Computed values

Mn5In2Al in I4/mmm / PBEsol / theoretical density: 7.983 g/cc / average distance from each atom to its closest neighbor: 2.577 Å / unit cell dimension a: 3.954 Å / cell parameter along the c axis: 14.14 Å / In-site bond length averaged over the 8 nearest neighbours: 2.799 Å
SrReF6 in R-3m / PBEsol / cell volume per atom: 13 Å³/atom